Compound & Symmetry & System & Method & Remark & Result \\
\hline
Al1 Cu2(10-10) surface & P-3m1, #164 & film thickness 3.6 Å & r2SCAN+D3(BJ)-ATM & - & electron work function 3.98 eV \\
filled skutterudite ThRu₄P₁₂ & - & neutral P-site vacancy, relative to the pure elements, supercell of 34 atoms & PET-MAD-S 1.6+D3(BJ) (machine-learned potential) & - & formation energy 3.27 eV \\
As2 Ba1 La1 Pd2 & P-3m1, #164 & neutral Pd-site vacancy, supercell size: 24 atoms & DFT-r2SCAN & - & density of electronic states g(E) within roughly 0.4 eV on either side of the Fermi level 0.326 states/eV per atom \\
BaLaAu4 & I-4m2 & - & DFT-HSE06 & - & density of electronic states g(E) within roughly 0.2 eV on either side of the Fermi level 0.450 states/eV per atom \\
Th3P4-type La₃Te₄ & - & Cl-for-Te substitution, substitution level 1/16 & r2SCAN+SOC & - & density of electronic states g(E) within roughly 0.4 eV on either side of the Fermi level 0.734 states/eV per atom \\
lithium fluorosulfonate & C2/m, #12 & nanosheet, 2-layer-thick film & rVV10 & - & cleavage energy Ecl 0.27 J/m2 \\
L12 Ni₃In & - & Au-for-Ni substitution, substitution level 1/24 & optPBE-vdW & doubtful: it includes the strain energy of another functional's geometry & substitution energy E_sub 0.03 eV \\
Au1 Ga1 Te3(010) surface & P-1, #2 & film thickness 19.2 Å & DFT-PBEsol & - & E_vac − E_CBM 4.59 eV \\
Cu1 Ir1 O4 & I4₁md, #109 & neutral antisite Cu on the Ir sublattice, relative to the pure elements, supercell of 24 atoms & LAK & doubtful: it includes the strain energy of another functional's geometry & formation energy 2.67 eV \\
Ga1 In3 O2 Y8 & Pm, #6 & - & DFT-PBEsol & - & heat of formation -1.21 eV per atom \\
Rh1 Sb1 V1(110) surface & F-43m, #216 & film thickness 8.5 Å & DFT-PBEsol & - & average distance from each atom to its closest neighbor 2.493 Å; film thickness (nucleus to nucleus) 6.824 Å; minimum interatomic distance 2.311 Å \\
LaFAt2 & R3m & S substituting for At (site 1 of 2), 1 in 14 & HSE06+D3(BJ) & doubtful: it includes the strain energy of another functional's geometry & substitution energy E_sub 1.85 eV \\